Simulation summary

Task: estimate the detailed balance with unit sticking on r2SCAN+rVV10//rev-vdW-DF2 result for ring-closed CH$_{2}$CH$_{2}$CH$_{2}$CH$_{2}$CH$_{2}$ adsorbed on the silicon-terminated (111) face of NiSi$_{2}$ (remark: the same calculation in rev-vdW-DF2 missed its lab check on binding energies).
Answer: lg(k$_{des}$/s⁻¹) at T = 200 °C 11.9, lg(k$_{des}$/s⁻¹) at T = 300 °C 12.5 and lg(k$_{des}$/s⁻¹) at T = 400 °C 12.9

Task: estimate the HSE06 on r2SCAN+rVV10 geometries result for the tetragonal (P42/nmc) phase of ZrO$_{2}$ doped with Mg on 9.38% of cation sites, with 4.69% of the O sites vacant for charge compensation (zero stress, one Zr$_{29}$Mg$_{3}$O$_{61}$ special quasirandom structure (SQS)) (remark: the same calculation in r2SCAN+rVV10 missed its lab check; a more distorted form of the stress-free polar phase is lower).
Answer: relative energy (polar Pca2_1 phase = 0) -35.6 meV per formula unit

Q: What does r2SCAN give for interstitial hydrogen in NiSi in Pnma (most favorable position, H surrounded by 3 Ni and 2 Si atoms)?
A: The QTAIM atomic charge q(H) is -0.29 e and the Bader atomic volume of hydrogen is 3.2 Å3.

Q: What does ωB97M-V//ωB97X-D3(BJ) give for the gas-phase dissociation FeBr2(CO)4⁻ → FeBr(CO)4⁻ + Br (remark: not checked against measurements; far from the other functionals; the double hybrid and the other functionals disagree)?
A: The E$_{diss}$ at 0 K is 2.10 eV.

Task: estimate the HSE06 result for an O atom (bonded to 2 Si at 1.64 to 1.65 Å with an angle of 152°; 1.5 Å from the defect's centre; 1.0 Å into the amorphous SiO2 from the interface) at a Ge vacancy (charge 0; 0.5 Å into the Si0.75Ge0.25 from the interface) in a stack of SiO2 on Si0.75Ge0.25(001) strained to Si (remark: one small model of the interface; the alloy is an ordered stand-in; atoms move off their sites).
Answer: q_O (IAO, ground state) -0.91 e

Task: estimate the PBE0-D3(BJ)/SMD//B3LYP-D4 with 12 explicit outer waters result for the aqueous equilibrium [Cr(H2O)6]³⁺ + C2H6O7P2²⁻ ⇌ [Cr(C2H6O7P2)(H2O)4]⁺ + 2 H2O (ligand, in any protonation state: 1-hydroxyethane-1,1-diphosphonate) (remark: the same calculation in ωB97M-V/SMD missed its lab check; the method's mean absolute error on like measurements is 2.2 log units).
Answer: binding constant expressed as log10 K at 25 °C 11.2

Q: What does harmonic transition-state theory on RPBE//rev-vdW-DF2 give for MoOCl$_{4}$* + SiH$_{3}$* -> MoOCl$_{3}$* + SiH$_{3}$Cl* on Si-terminated tetragonal MoSi$_{2}$ (112) (remark: the surface itself rearranges; the path may rise further; only an estimate, as no saddle converged)?
A: The log10 of the forward rate coefficient in s⁻¹ per surface site at 200 °C, for unit coverages of the reactants is 4.2, the log10 of the forward rate coefficient in s⁻¹ per surface site at 300 °C, for unit coverages of the reactants is 5.5 and the log10 of the forward rate coefficient in s⁻¹ per surface site at 400 °C, for unit coverages of the reactants is 6.3.

Task: estimate the r2SCAN+rVV10//rev-vdW-DF2 result for splitting of Al(C$_{2}$H$_{5}$)$_{2}$Cl* into Al(C$_{2}$H$_{5}$)Cl* + C$_{2}$H$_{5}$* on the mixed aluminum/rhodium-terminated RhAl(110) surface (remark: this method puts whole depositions too far uphill).
Answer: energy change of the surface reaction, each species adsorbed on its own -0.04 eV

Q: What does r2SCAN + Landauer transport give for the (11-21) twin boundary in WC-type MoP (remark: this method missed its lab check on pure metals' clean boundaries)?
A: The specific resistance is 1.11 fΩ m², the mean probability of electron backscattering at the interface is 41.8 % and the Landauer–Büttiker conductance per unit area is 0.3759 ×10¹⁵ S/m².

Q: What does r2SCAN+rVV10//rev-vdW-DF2 give for dissociation of adsorbed Al(CH$_{3}$O)Cl into Al(CH$_{3}$O)* and Cl* on Al-terminated Al$_{3}$Ta(110) (remark: the same calculation in rev-vdW-DF2 missed its lab check; the top lies below the separated reactants or products)?
A: The transition-state energy relative to the adsorbed reactant is 0.88 eV.

Task: estimate the r2SCAN with spin–orbit coupling + Boltzmann transport with a constant mean free path result for PdCu$_{4}$ in P4$_{2}$/m (r²SCAN geometry) (remark: not checked against measurements).
Answer: [ρ(B) − ρ(0)]/ρ(0) (orbital, B ⊥ J, mean of three axes, Bλ = 100 T nm) 7.1 %, [ρ(B) − ρ(0)]/ρ(0) (orbital, B ⊥ J, mean of three axes, Bλ = 1000 T nm) 110 %, ordinary (orbital) longitudinal magnetoresistance averaged over three axes at a field–mean-free-path product of 100 T nm 3.9 % and ordinary (orbital) longitudinal magnetoresistance averaged over three axes at a field–mean-free-path product of 1000 T nm 48 %

Task: estimate the scalar-relativistic r2SCAN result for the Cl–Xe pair (neutral atoms, isolated) (different orbitals for different spins, lowest state found).
Answer: N↑ − N↓ at 0.3 Å separation 3, N↑ − N↓ at 0.35 Å separation 3, N↑ − N↓ at 0.4 Å separation 1, N↑ − N↓ at 0.45 Å separation 1, N↑ − N↓ at 0.5 Å separation 3 and N↑ − N↓ at 0.6 Å separation 3

Q: What does r2SCAN+rVV10 give for the band of the C-H stretch of CH3 bonded to N (mixed with the symmetric C-H stretch of CH3 bonded to N; the 3rd highest in wavenumber of 3 such; 2 modes per cell) at the reacting site after the step N-H* + Hf(NMe2)4 → N-Hf(NMe2)3* + HNMe2 on β-Si3N4(0001) with 6.0 NH2 and 6.0 NH per nm² (1.5 nm² cell) (remark: such values missed their lab check in r2SCAN+rVV10; the product may have lower forms)?
A: The harmonic vibrational frequency of the band's lowest mode is 2880 cm-1, the harmonic wave number of the uppermost mode in the band is 2902 cm-1, the harmonic vibrational frequency for an electric field normal to the surface is 2880 cm-1 and the harmonic frequency ω as probed by a surface-parallel IR field is 2893 cm-1.

Task: estimate the PBEsol (partly with r2SCAN force constants) + T-matrix and Boltzmann transport result for Li on Si's site in 3C-SiC in F-43m (neutral, 3 unpaired electrons) (remark: the same calculation in r2SCAN missed its lab check; leaves out scattering by the defect's spin or reorientation; may not be converged in the phonon mesh; the change in the bonds probably reaches beyond the atoms calculated; rough, as it's largely extrapolated to long waves; from a small supercell, whose images affect the defect strongly).
Answer: lattice thermal conductivity κ$_{L}$ (300 K, 1e21 defects/cm³) 80.7 W/(m K)

Q: What does r2SCAN molecular dynamics give for one impact of a neutral 8 eV He atom on bare W(100) (incident along the normal, on a line that passes 0.70 Å from W at the top and 1.64 Å from W 1.5 Å below the top, slab at 0 K, depths below the host's highest atom, negative above it) (remark: one trajectory, not a mean)?
A: The distance from the impinging particle to its closest neighbor after 19.8 fs of simulation time is 2.03 Å, the distance from the impinging particle to its closest neighbor after 23.5 fs of simulation time is 2.19 Å, the distance from the impinging particle to its closest neighbor after 30.5 fs of simulation time is 2.28 Å, the distance from the impinging particle to its closest neighbor after 37.4 fs of simulation time is 3.03 Å, the distance from the impinging particle to its closest neighbor after 40.8 fs of simulation time is 3.33 Å and the distance from the impinging particle to its closest neighbor after 47.6 fs of simulation time is 3.75 Å.

Q: What does r2SCAN with semicore states give for an O atom (bonded to 2 Ga and 1 Zn at 1.83 to 1.95 Å) in amorphous InGaZnO4 (cooled at 270 K/ps) (defect-free, quenched sample 4) (remark: such values missed their lab check; a learned potential made the glass)?
A: The C_Q(¹⁷O) is 5.74 MHz.

Q: What does r2SCAN give for Co at the (10-12)[1-210] symmetric tilt grain boundary in hcp Ru (one solute atom per 0.69 nm²) (remark: only its sign was checked against measurements)?
A: The effect of solute on work of separation, per solute atom, Rice-Wang (positive = cohesion-enhancing, negative = embrittling), ground-state solute site on either fracture surface is -0.11 eV and the change in ideal work of separation per area, solute in its most stable free-surface site on either side is -0.03 J/m².

Q: What does PBEsol on HSE06 geometries give for a Si dangling bond (backed by three C) with added F (charge 0; 0.2 Å into the 4H-SiC from the interface; nearest its centre are F at 0.8 Å, Si at 0.8 Å and C at 2.2 Å) in a stack of 4H-SiC(11-20) with an overlayer of SiO$_{2}$ (remark: atoms' shifts narrowly missed their lab check; one small model of the interface)?
A: The initial-state Si 2p binding energy shift due to the defect, for a single atom 0.8 Å from the defect centre is 0.74 eV, the defect-induced C 1s XPS binding energy shift in the initial-state approximation, averaged over 3 atoms located 2.2 Å from the center of the defect is 0.04 eV, the initial-state O 1s binding energy shift due to the defect, for a single atom 2.7 Å from the defect centre is -0.03 eV, the initial-state Si 2p binding energy shift due to the defect, for a single atom 2.8 Å from the defect centre is 0.02 eV, the defect-induced ΔE$_{B}$(O 1s) (initial state, one atom 3.0 Å from the defect center, lower of 2 distinct values there) is -0.10 eV and the defect-induced O 1s XPS binding energy shift in the initial-state approximation for the one atom of the higher-valued of 2 types located 3.0 Å from the center of the defect is -0.03 eV.

Q: What does LAK on r2SCAN geometries give for a Ga atom (bonded to 5 O at 1.84 to 2.08 Å) (the lower in coupling of 2 such) in In-Ga-Zn oxide (amorphous, 1:3:2 metal atomic ratio) (quenched structure 3, no defects) (remark: such values missed their lab check; a learned potential made the glass; the sign means little, as η is near 1)?
A: The gallium-71 quadrupolar coupling C_Q is -11.6 MHz.

Q: What does harmonic transition-state theory on optB88-vdW//rev-vdW-DF2 give for the reaction tmm* → CH2C(CH)CH2* + H* on Mo/N-terminated β-Mo2N(001) (tmm: trimethylenemethane) (remark: the same calculation in rev-vdW-DF2 missed its lab check on barriers; the program warned about an electronic state)?
A: The log10(k$_{f}$/s⁻¹) at 200 °C is 7.0, the log10(k$_{f}$/s⁻¹) at 300 °C is 8.0, the log10(k$_{f}$/s⁻¹) at 400 °C is 8.7 and the log10 of the backward rate constant in site⁻¹ s⁻¹ at 300 °C and unit coverages is 7.2.

Q: What does HSE06 give for a cadmium dopant on a hafnium site in monoclinic HfO$_{2}$ (total magnetic moment 2 μB for q = +2 and 1 μB for q = +1) (remark: the same atoms are lower as another defect; such values missed their lab check)?
A: The effective phonon energy ħΩ in charge state +2, along the +2/+1 configuration coordinate is 25 meV, the Franck–Condon energy E$_{FC}$ in final charge state +1, from the ground-state geometry of initial charge state +2 is 1.11 eV, the Huang–Rhys S of the final charge state +1 after a vertical transition at the geometry of charge state +2 is 32, the effective phonon energy ħΩ in charge state +1, along the +2/+1 configuration coordinate is 29 meV and the PL band width W(0 K) for electron capture by the +2 state is 0.47 eV.

Task: estimate the a collision-limit estimate on PBE0-D3(BJ) result for the gas-phase reaction AlMe2(NHiPr) → AlMe2 + NHiPr (remark: not checked against measurements).
Answer: log10 k$_{∞}$ (s⁻¹), upper bound, 200 °C -25.4, log10 k$_{∞}$ (s⁻¹), upper bound, 300 °C -17.5 and log10 k$_{∞}$ (s⁻¹), upper bound, 400 °C -11.9

Task: estimate the HSE06 result for O_i in amorphous Ga$_{2}$O$_{3}$ (E$_{F}$ = E$_{c}$, μ = ½E(O$_{2}$), O_a–O_b peroxo species when q = 0, r(O_a–Ga) = 1.93, 1.96 Å, r(O_b–Ga) = 2.03, 2.12 Å) (remark: a learned potential made the glass; not checked against measurements, and a related check on crystals missed; a single hole may be bound too weakly; one site in one model; a lower form of another sort isn't counted).
Answer: E$_{f}$ (q = -1) 0.08 eV

Task: estimate the PBE0-D3(BJ)/SMD//B3LYP-D4 result for Si–O bond cleavage in the silicon oxynitride cluster model Si(NHSiH$_{3}$)$_{2}$(OH)-OSiH$_{3}$ by HF in aqueous solution (plus 3 explicit H2O, etchant conc. 1 M, proceeding associatively) (remark: this method missed its lab check; the change with temperature is unreliable).
Answer: common logarithm of the transition-state theory (TST) rate per bond per second in 1 molar etchant at 80 °C 3.0